Computed values

reaction RuCp2(g) + 20 O3(g) → Ru(s) + 10 CO2(g) + 5 H2(g) + 20 O2(g) by RPBE//rev-vdW-DF2 (remark: this method missed its lab check, putting depositions too far uphill) -> electronic energy of reaction -69.62 eV, Gibbs reaction energy at 200 °C, all gases at 1 bar each -79.29 eV, Gibbs reaction energy at 300 °C, all gases at 1 bar each -81.22 eV, Gibbs reaction energy at 400 °C, all gases at 1 bar each -83.11 eV